Computed values

With optB88-vdW//rev-vdW-DF2, we obtain for the surface reaction CH3C(CH)CC(CH2)CH3(ads) + O(ads) → CH3C(CH)CC(CH)CH3(ads) + OH(ads) on Ru(10-11) (remark: not checked against measurements) a reaction energy (each species adsorbed separately) of 0.18 eV.
Calculations on the reaction HfCp2Cl2 → Hf(C5H5)2Cl* + Cl* (HfCp2Cl2 = dichlorobis(cyclopentadienyl)hafnium) on clean molybdenum (110) surface (1.12 nm² cell) with rev-vdW-DF2//r2SCAN+rVV10 (remark: not checked against measurements) yield a reaction energy (from the separated reactants to the adsorbed products) of -2.25 eV.